When (CH3)3CNH2* → (CH3)3CNH* + H* on Mo(110) already carrying 2.9 × 10¹⁴ (CH3)3CN/cm² (lateral cell area: 1.75 nm²) is calculated with rev-vdW-DF2, the N-H distance in the transition state (breaking bond) is 1.44 Å, the magnitude of the transition state's imaginary frequency (rigid slab) is 1329 cm-1, the net Bader charge on the adsorbate in the transition state is -0.45 e and the zero-point correction to the forward barrier is -0.22 eV.

We ran rev-vdW-DF2 on the reaction CNH* → CN* + H* on Al/Ru-terminated RuAl(110) and found that its N-H distance in the transition state (breaking bond) is 1.47 Å, its magnitude of the transition state's imaginary frequency (rigid slab) is 983 cm-1, its net Bader charge on the adsorbate in the transition state is -0.64 e and its zero-point correction to the forward barrier is -0.13 eV.

When the adsorbed-state conversion of Hf(NH3)Br3 into Hf(HBr)(NH2)Br2 on (100)-oriented HfN with hafnium/nitrogen surface termination is calculated with rev-vdW-DF2, the N-H distance in the transition state (breaking bond) is 2.19 Å, the Br-H distance in the transition state (forming bond) is 1.46 Å, the magnitude of the transition state's imaginary frequency (rigid slab) is 313 cm-1, the net Bader charge on the adsorbate in the transition state is -0.52 e and the zero-point correction to the forward barrier is -0.17 eV.

When CH3NHCH2CH2N(CH3)CH3(ads) → CH3N(CH3)CH2CH2NCH3(ads) + H(ads) on Al-terminated NiAl(100) is calculated with rev-vdW-DF2, the N-H distance in the transition state (breaking bond) is 1.50 Å, the magnitude of the transition state's imaginary frequency (rigid slab) is 1245 cm-1, the net Bader charge on the adsorbate in the transition state is -1.09 e and the zero-point correction to the forward barrier is -0.24 eV.